We ran r2SCAN on Ba2Zn3InAl4 in P-4m2 and found that its mean Bader basin volume V$_{Bader}$ of Ba is 26.7 Å3, its mean Bader basin volume V$_{Bader}$ of Zn is 24.2 Å3, its mean Bader basin volume V$_{Bader}$ of In is 29.2 Å3 and its mean Bader basin volume V$_{Bader}$ of Al is 19.5 Å3.
We ran r2SCAN on KBiNO$_{3}$Cl$_{3}$ in P2$_{1}$/c and found that its mean Bader basin volume V$_{Bader}$ of K is 21.4 Å3, its mean Bader basin volume V$_{Bader}$ of Bi is 19.5 Å3, its mean Bader basin volume V$_{Bader}$ of N is 5.8 Å3, its mean Bader basin volume V$_{Bader}$ of Cl is 30.9 Å3 and its mean Bader basin volume V$_{Bader}$ of O is 15.3 Å3.
We ran r2SCAN on Co$_{2}$YSb$_{2}$ in P4/nmm and found that its mean Bader basin volume V$_{Bader}$ of Y is 16.2 Å3, its mean Bader basin volume V$_{Bader}$ of Co is 15.3 Å3 and its mean Bader basin volume V$_{Bader}$ of Sb is 23.5 Å3.
We ran r2SCAN on RhNbMnSe$_{4}$ in Cm and found that its mean Bader basin volume V$_{Bader}$ of Mn is 12.1 Å3, its mean Bader basin volume V$_{Bader}$ of Rh is 16.4 Å3, its mean Bader basin volume V$_{Bader}$ of Nb is 13.4 Å3 and its mean Bader basin volume V$_{Bader}$ of Se is 25.8 Å3.
When CeK$_{2}$I$_{4}$Cl$_{2}$ in C2/m is calculated with r2SCAN+rVV10, the mean Bader basin volume V$_{Bader}$ of K is 24.7 Å3, the mean Bader basin volume V$_{Bader}$ of Ce is 19.1 Å3, the mean Bader basin volume V$_{Bader}$ of I is 51.6 Å3 and the mean Bader basin volume V$_{Bader}$ of Cl is 35.1 Å3.
When Fe$_{2}$BaOS$_{2}$ in Pmmn is calculated with r2SCAN, the mean Bader basin volume V$_{Bader}$ of Ba is 24.8 Å3, the mean Bader basin volume V$_{Bader}$ of Fe is 12.9 Å3, the mean Bader basin volume V$_{Bader}$ of O is 15.5 Å3 and the mean Bader basin volume V$_{Bader}$ of S is 27.9 Å3.
When SnRb$_{2}$IBr$_{5}$ in I4mm is calculated with r2SCAN+rVV10, the mean Bader basin volume V$_{Bader}$ of Rb is 29.9 Å3, the mean Bader basin volume V$_{Bader}$ of Sn is 14.8 Å3, the mean Bader basin volume V$_{Bader}$ of I is 45.1 Å3 and the mean Bader basin volume V$_{Bader}$ of Br is 38.6 Å3.
We ran r2SCAN on Ni$_{4}$SrB$_{4}$ in P4$_{2}$/n and found that its mean Bader basin volume V$_{Bader}$ of Sr is 15.8 Å3, its mean Bader basin volume V$_{Bader}$ of Ni is 11.2 Å3 and its mean Bader basin volume V$_{Bader}$ of B is 9.2 Å3.
When In$_{2}$NiLa in Cmcm is calculated with r2SCAN, the mean Bader basin volume V$_{Bader}$ of La is 23.8 Å3, the mean Bader basin volume V$_{Bader}$ of Ni is 18.0 Å3 and the mean Bader basin volume V$_{Bader}$ of In is 24.5 Å3.
When Fe$_{2}$Ca$_{3}$Si$_{4}$O$_{14}$ in C2/c is calculated with r2SCAN+U, the mean Bader basin volume V$_{Bader}$ of Ca is 12.3 Å3, the mean Bader basin volume V$_{Bader}$ of Fe is 7.7 Å3, the mean Bader basin volume V$_{Bader}$ of Si is 2.8 Å3 and the mean Bader basin volume V$_{Bader}$ of O is 14.8 Å3.
We ran r2SCAN+rVV10 on ThAg$_{2}$Tl$_{2}$S$_{4}$ in C2/m and found that its mean Bader basin volume V$_{Bader}$ of Tl is 29.6 Å3, its mean Bader basin volume V$_{Bader}$ of Ag is 18.4 Å3, its mean Bader basin volume V$_{Bader}$ of Th is 20.4 Å3 and its mean Bader basin volume V$_{Bader}$ of S is 26.5 Å3.
When RhCoMnSb in F-43m is calculated with r2SCAN, the mean Bader basin volume V$_{Bader}$ of Mn is 10.9 Å3, the mean Bader basin volume V$_{Bader}$ of Co is 12.5 Å3, the mean Bader basin volume V$_{Bader}$ of Rh is 17.4 Å3 and the mean Bader basin volume V$_{Bader}$ of Sb is 17.9 Å3.